Compound; Symmetry; Functional; Result
Nb2PSe2; P21/m; r2SCAN; "D_calc 6.24 g/cm³; formation energy with respect to competing phases 116 meV atom⁻¹; cohesive energy (E_coh) 5.19 eV per atom; DOS at the Fermi level 0.39 per eV per atom"
CsTl(SeH)2; I4/m; r²SCAN+rVV10; "D_calc 5.42 g/cm³; formation energy with respect to competing phases 21 meV atom⁻¹; cohesive energy (E_coh) 2.75 eV per atom"
perovskite strontium chromite; -; r²SCAN+U; "D_calc 5.60 g/cm³; formation energy with respect to competing phases 46 meV atom⁻¹; DOS at the Fermi level 0.57 per eV per atom"
CuMg2InSe4; Cm; r²SCAN+rVV10; "D_calc 4.48 g/cm³; formation energy with respect to competing phases 45 meV atom⁻¹; cohesive energy (E_coh) 3.61 eV per atom"